At the r²SCAN level, Sr₂Pt₆AlB in R3̄m shows a states at the Fermi level of 0.32 per eV per atom.
According to r²SCAN, Y₃MgIn in Cmcm has a states at the Fermi level of 0.60 per eV per atom.
According to r²SCAN, Sr₂HfRuO₆ in Fm3̄m has a states at the Fermi level of 0.25 per eV per atom.
At the r²SCAN level, CuAgAl₂ in Cmcm shows a states at the Fermi level of 0.27 per eV per atom.
According to r²SCAN, Ag₃Ga₆Al in P3̄m1 has a states at the Fermi level of 0.27 per eV per atom.
According to r²SCAN, Sc5As2P2 in Cmce has a states at the Fermi level of 0.72 per eV per atom.
At the r²SCAN level, Mg₆CuAu₅ in Cmmm shows a states at the Fermi level of 0.26 per eV per atom.
According to r²SCAN, Y2Pt4Ga3Sn in P-4m2 has a states at the Fermi level of 0.34 per eV per atom.